According to MS-PBEl, BeZnSn2As4 in #82 (remark: doubtful: it includes the strain energy of another functional's geometry) has a formation energy of -0.19 eV/atom.
At the MACE-MPA-0 (machine-learned potential) level, V8Ni in #139 shows a formation energy of -0.05 eV/atom.